First-principles data

| formula | case | functional | remark | electron binding energy of occupied level 2, numbered downward from the highest with degenerate levels taken together [eV] | electron binding energy of occupied level 3, numbered downward from the highest with degenerate levels taken together [eV] | electron binding energy of occupied level 4, numbered downward from the highest with degenerate levels taken together [eV] | electron binding energy of occupied level 5, numbered downward from the highest with degenerate levels taken together [eV] | electron binding energy of occupied level 6, numbered downward from the highest with degenerate levels taken together [eV] | electron binding energy of occupied level 7, numbered downward from the highest with degenerate levels taken together [eV] |
|---|---|---|---|---|---|---|---|---|---|
| gaseous SnMe3(OiPr) | name: isopropoxotrimethyltin | G0W0@ωB97X-D3(BJ)//ωB97X-D3(BJ) | not checked against measurements | 9.9 | 10.5 | 12.5 | 12.7 | 13.6 | 14.0 |
| gaseous GaMe2Br | name: bromodimethylgallium | G0W0@ωB97X-D3(BJ)//ωB97X-D3(BJ) | not checked against measurements | 10.5 | 10.9 | 11.1 | 14.4 | 14.5 | 22.3 |
| gaseous SnCl4(PH3) | name: tetrachloro(phosphine)tin | G0W0@ωB97X-D3(BJ)//ωB97X-D3(BJ) | not checked against measurements | 11.4 | 11.9 | 12.3 | 13.9 | 14.1 | 15.4 |
| gaseous Te(NH2)(NEt2) | name: amido(diethylamido)tellurium | G0W0@ωB97X-D3(BJ)//ωB97X-D3(BJ) | not checked against measurements | 8.5 | 10.1 | 11.1 | 12.2 | 12.8 | 13.1 |